First-principles data

r2SCAN run on orthorhombic RbNa₂H₃ (Immm, no. 71), +1.5% uniaxial strain along [001] finished: lowest optical phonon at the zone centre (negative if imaginary) = 74.78 cm⁻¹
PBEsol run on L21 Fe₂GaV finished: lowest optical phonon at the zone centre (negative if imaginary) = 216.5 cm⁻¹
r2SCAN run on WSiO4 (I41md) finished: lowest optical phonon at the zone centre (negative if imaginary) = 91.12 cm⁻¹
PBEsol run on orthorhombic SrPbTi₂O₆ (Pmm2, no. 25) finished: lowest optical phonon at the zone centre (negative if imaginary) = 61.58 cm⁻¹
PET-OMAD-S (machine-learned potential) run on YHfZn4 (P4/mmm) finished: lowest optical phonon at the zone centre (negative if imaginary) = 73.35 cm⁻¹
r2SCAN run on trigonal Ga₅Al₃N₆As₂ (P3m1, no. 156) finished: lowest optical phonon at the zone centre (negative if imaginary) = 40.18 cm⁻¹
r2SCAN run on Sc2Co2MnFeGe4 (C222) (remark: not the ground state) finished: lowest optical phonon at the zone centre (negative if imaginary) = 40.48 cm⁻¹
PBEsol run on monoclinic Y₂O₃ (C2/m, no. 12) finished: lowest optical phonon at the zone centre (negative if imaginary) = 90.35 cm⁻¹, mean electronic relative permittivity = 4.410, long-wavelength refractive index (mean over directions) = 2.100 [expt.: refractive index 1.97 (B, at 589 nm); Y2O3 (Ia-3): electronic permittivity 3.7 (from n squared)]
EAM (force field) run on cubic Au₇Cu (Fm3̄m, no. 225) finished: lowest optical phonon at the zone centre (negative if imaginary) = 44.47 cm⁻¹
PBEsol run on tetragonal Al₂AgCu₅ (P4/mmm, no. 123) finished: lowest optical phonon at the zone centre (negative if imaginary) = 114.7 cm⁻¹, resistivity from phonons at 300 K (in the basal plane) = 4.624 μΩ cm, resistivity from phonons at 300 K (along c) = 5.128 μΩ cm, electron-phonon coupling constant λ = 0.292, electrons' mean free path at 300 K = 16.80 nm
r2SCAN run on orthorhombic LiNCO (Cmcm, no. 63) finished: lowest optical phonon at the zone centre (negative if imaginary) = 31.35 cm⁻¹, mean electronic relative permittivity = 2.676, long-wavelength refractive index (mean over directions) = 1.636
PBEsol run on monoclinic Ni₄HgSb (C2/m, no. 12) finished: lowest optical phonon at the zone centre (negative if imaginary) = -58.81 cm⁻¹
PBEsol run on cubic HfTiAl₄ (F4̄3m, no. 216) finished: lowest optical phonon at the zone centre (negative if imaginary) = 136.7 cm⁻¹
rVV10 run on PtSeSO8 (Cm) finished: lowest optical phonon at the zone centre (negative if imaginary) = 75.24 cm⁻¹
PET-OMat-S (machine-learned potential) run on trigonal Sr₃YAl₈ (P3m1, no. 156) finished: lowest optical phonon at the zone centre (negative if imaginary) = 92.96 cm⁻¹
r²SCAN+D3(BJ) run on monoclinic In₃AsS₂Se₄ (Cm, no. 8) finished: lowest optical phonon at the zone centre (negative if imaginary) = 14.91 cm⁻¹
PBEsol run on trigonal CsKPdC₂ (P3m1, no. 156) finished: lowest optical phonon at the zone centre (negative if imaginary) = 34.86 cm⁻¹
PET-MAD-S 1.6 (machine-learned potential) run on rhombohedral MgPb₃S₃Se (R3m, no. 160) finished: lowest optical phonon at the zone centre (negative if imaginary) = 37.37 cm⁻¹
PBEsol run on tetragonal Li₂MgGeTe₄ (I4̄, no. 82), +2% biaxial strain in the (001) plane, other dimensions held finished: lowest optical phonon at the zone centre (negative if imaginary) = 38.92 cm⁻¹, mean electronic relative permittivity = 6.992, long-wavelength refractive index (mean over directions) = 2.644
PBEsol run on orthorhombic HfZrO₄ (Pmn2₁, no. 31), +3% uniaxial strain along [100], other dimensions held finished: lowest optical phonon at the zone centre (negative if imaginary) = 78.32 cm⁻¹, mean electronic relative permittivity = 6.033, long-wavelength refractive index (mean over directions) = 2.456
N12 run on tetragonal AuInAg₂ (P4/mmm, no. 123) finished: lowest optical phonon at the zone centre (negative if imaginary) = 73.40 cm⁻¹
PBEsol run on tetragonal K₂SrSnS₄ (I4̄2m, no. 121) finished: lowest optical phonon at the zone centre (negative if imaginary) = 67.65 cm⁻¹, mean electronic relative permittivity = 4.792, long-wavelength refractive index (mean over directions) = 2.189, birefringence (extraordinary less ordinary index) = 0.080
r2SCAN run on cotunnite HfO₂, -3% uniaxial strain along [010] finished: lowest optical phonon at the zone centre (negative if imaginary) = 91.08 cm⁻¹, mean electronic relative permittivity = 5.341, long-wavelength refractive index (mean over directions) = 2.311 [expt.: unstrained HfO2 (phase not stated): electronic permittivity 4 (refractive index squared), refractive index 2.122 (at 589 nm)]
MACE-MPA-0 (machine-learned potential) run on tetragonal Nb₄GaSi (I422, no. 97) finished: lowest optical phonon at the zone centre (negative if imaginary) = 110.7 cm⁻¹